DFT results

Task: estimate the B3LYP result for anatase HfO2 in No. 141.
Answer: calculated smallest direct gap 6.682 eV
In experiments on HfO2 (phase not stated), the smallest direct gap is 5.9 eV.

Task: estimate the GFN1-xTB (tight binding) result for In7P6As in No. 160 (under biaxial strain of -0.8% in the (0001) plane).
Answer: volume 27 Å³/atom